r2SCAN+rVV10 predicts that Zr$_{2}$GeTe in P6$_{3}$/mmc has a surface energy of the lowest termination of the easiest face of 0.58 J/m² and a work function of the lowest termination of the easiest face of 5.37 eV.
the study of doping limits (r2SCAN+rVV10, against HSE06's band edges) gives Ba$_{2}$In$_{5}$P$_{5}$ in Pnma a n-type doping limit below the conduction-band bottom of 0.07 eV and a p-type doping limit above the valence-band top of -0.73 eV.
r2SCAN0 predicts that Rb$_{16}$Hg$_{7}$NiF$_{32}$ in Pmmm has an energy of formation of -2.49 eV/atom.
r2SCAN meta-GGA gives Sm$_{4}$PdO$_{7}$(100) in P$\bar{1}$ (remark: 4f levels left out) an ionization energy of 4.97 eV.